First-principles data

G0W0@r²SCAN predicts that Ti2In2O7 (C2/m, #12) has a calculated QP gap at the G0W0 level of 5.28 eV.
G0W0@r²SCAN predicts that PdK2CsF5 (P4/mbm, #127) has a calculated QP gap at the G0W0 level of 6.43 eV.